First-principles data

HfO2 [P42/nmc], +1.5% biaxial strain in the (001) plane; GGA-PBE; energy relative to the unstrained cell 8.354 meV/atom; mean in-plane stress, positive in tension 8.139 GPa
TaPbSe₂ [#187], uniaxially strained by -1% along [11-20]; SevenNet-l3i5 (machine-learned potential); energy relative to the unstrained cell 0.635 meV/atom; uniaxial stress, positive in tension -0.827 GPa
Ga₂AlAs₂Sb [#44], +2.25% strain along [100], no Poisson relaxation; GGA-PBEsol; energy relative to the unstrained cell 4.517 meV/atom; uniaxial stress, positive in tension 2.583 GPa
Cu₇Ni [#225], (001)-plane biaxial strain: -1.6%; PET-OMat-S (machine-learned potential); energy relative to the unstrained cell 2.963 meV/atom; mean in-plane stress, positive in tension -2.637 GPa
AuCu3-type ScIn₃, (001) plane strained biaxially by +2%, remaining dimensions unchanged; PET-MAD-S 1.6 (machine-learned potential); energy relative to the unstrained cell 6.732 meV/atom; mean in-plane stress, positive in tension 2.261 GPa
ordered MgSn₀.₅Si₀.₅N₂ [#82], uniaxially strained by +0.8% along [001]; PET-OMAD-S+D3(BJ) (machine-learned potential); energy relative to the unstrained cell 0.156 meV/atom; uniaxial stress, positive in tension 0.553 GPa
TiSiO₄ [#3], (001)-plane biaxial strain: +3.6%; MACE-MPA-0 (machine-learned potential); energy relative to the unstrained cell 6.429 meV/atom; mean in-plane stress, positive in tension 2.081 GPa
InCo₃BiS₂ [#166], (0001)-plane biaxial strain: +1.5%; MACE-MPA-0 (machine-learned potential); energy relative to the unstrained cell 3.275 meV/atom; mean in-plane stress, positive in tension 2.052 GPa